Calculated properties

Compound & Symmetry & System & Theory & Remark & E$_{vac}$ − E$_{VBM}$ [eV] & experiment \\
\hline
orthorhombic CsO(110) & Cmce & 13.3 Å thick & hybrid DFT (HSE06) & - & 2.6 & - \\
trigonal Ge$_{2}$Bi$_{2}$S$_{5}$ & P$\bar{3}$m1 & sheet, 1L & r²SCAN+rVV10 & - & 5.9 & - \\
orthorhombic Mg$_{2}$Si(010) & Pnma & 4.2 Å thick & DFT (PBEsol) & - & 3.6 & - \\
tetragonal Ag$_{3}$AsS$_{4}$(100) & I$\bar{4}$2m & 14.1 Å thick & DFT (r2SCAN) & - & 6.1 & - \\
tetragonal Ag$_{2}$CdSiS$_{4}$(100) & I$\bar{4}$2m & 13.8 Å thick & DFT (r2SCAN) & - & 6.2 & - \\
rhombohedral Al$_{5}$As$_{2}$Sb$_{3}$(11$\bar{2}$0) & R3m & 4.2 Å thick & SOGGA & - & 5.3 & - \\
orthorhombic BeZnS$_{2}$(010) & Pmc2$_{1}$ & 6.3 Å thick & DFT (r2SCAN) & - & 6.3 & - \\
orthorhombic PtGeS(100) & Pca2$_{1}$ & 5.9 Å thick & DFT-LDA & - & 5.9 & - \\
BaCdBiF & - & (100) film, ca. 9 Å thick, in the ordered crystal's own setting & DFT (PBEsol) & - & 3.0 & - \\
orthorhombic KPdH(100) & Cmcm & 8.2 Å thick & DFT (PBEsol) & - & 3.2 & - \\
trigonal Pb$_{2}$SnSTe$_{2}$(11$\bar{2}$0) & P$\bar{3}$m1 & 4.4 Å thick & vdW-DF2 & - & 4.6 & - \\
cubic LiI(110) & Fm$\bar{3}$m & 6.3 Å thick & MS-PBEl & - & 5.6 & LiI (Fm-3m): ionisation energy 7.3 eV (photoemission threshold) \\
orthorhombic BaHOCl(010) & Pnma & 4.8 Å thick & hybrid DFT (HSE06) & - & 7.0 & - \\
Tl2PtCl5Br & I4mm & (100) surface, 6.9 Å film & DFT-LDA & - & 7.0 & - \\
orthorhombic HfSnS$_{3}$Se(110) & Imm2 & 10.4 Å thick & DFT (r2SCAN) & - & 6.3 & - \\
trigonal Hg$_{3}$S$_{2}$Se(11$\bar{2}$0) & P3m1 & 8.4 Å thick & HSEsol+SOC & doubtful: the cells may differ in a second way, such as a distortion that only some of them made, so their differences needn't come from the stated change & 6.0 & - \\